* S-decorated O vacancy near the interface of amorphous SiO2 on amorphous InGaZnO4 (interface model 2), 1.7 Å into the a-SiO2 from interface 1: hybrid DFT (HSE06) (remark: one site in one model) total spin magnetic moment (q = +1) 1 μ_B, shortest bond distance from the S atom, to a neighbouring Si, charge state +1 2.189 Å, q_IAO(S), charge state +1 -0.02 e, largest atomic Hirshfeld spin population, on S, charge state +1 0.73 μ_B
* interstitial O near the a-HfO2/a-InGaZn4O7 interface, in the amorphous InGaZn4O7 layer, 7.1 Å away from interface 1, 0 state bound to 1 In + 1 O + 1 Zn, -2 state to 1 Ga + 1 In + 1 Zn: hybrid DFT (HSE06) (remark: one site in one model; the defect moves or rebonds away from this site) total spin magnetic moment (q = -2) 0.00 μ_B, shortest bond distance from the O atom, to a neighbouring Zn, charge state -2 1.906 Å, q_IAO(O), charge state -2 -0.99 e
* H interstitial (H_i) near the interface, m-HfO2(001) on a-SiO2, host a-SiO2, depth from interface 2: 3.4 Å, bonded neighbors: 1 O at q = +1, 1 Si at q = -1: hybrid DFT (HSE06) (remark: one site in one model) total spin magnetic moment (q = 0) 1 μ_B, q_IAO(H), charge state 0 0.01 e, largest atomic Hirshfeld spin population, on H, charge state 0 0.75 μ_B
* Te_W in free-standing monolayer 2H-WTe2: hybrid DFT (HSE06) (remark: the spin is unsure; such sites, shapes and spins missed their lab check) M_tot (spin only, q = +1) 1 μ_B
* near-interfacial V_O defect containing 2 added H atoms, a-Al2O3 on a-InGaZnO4, 0.7 Å into the a-InGaZnO4 from interface 2: hybrid DFT (HSE06) (remark: one site in one model) total spin magnetic moment (q = 0) 0.00 μ_B
* Si DB with Si_2O backbonding near the interface of ZrO2/SiO2/Si(001), distance from interface 4 0.5 Å, within Si, underside (001) face adjoining SiO2: hybrid DFT (HSE06) (remark: one site in one model) total spin magnetic moment (q = +1) 0.00 μ_B, shortest bond distance from the Si atom, to a neighbouring O, charge state +1 1.595 Å, q_IAO(Si), charge state +1 0.85 e
* W on Ga's site with added H near the interface of amorphous HfO2 on amorphous InGaZnO4, 2.8 Å into the amorphous InGaZnO4 from interface 1: hybrid DFT (HSE06) (remark: one site in one model) total spin magnetic moment (q = +4) 0.00 μ_B
* O-deficient site (V_O) with added N close to the a-HfO2/a-In3GaZn2O8 interface, 0.5 Å into the a-In3GaZn2O8 from interface 1: hybrid DFT (HSE06) (remark: one site in one model) total spin magnetic moment (q = +1) 0.00 μ_B, shortest bond distance from the N atom, to a neighbouring O, charge state +1 1.474 Å, q_IAO(N), charge state +1 -0.71 e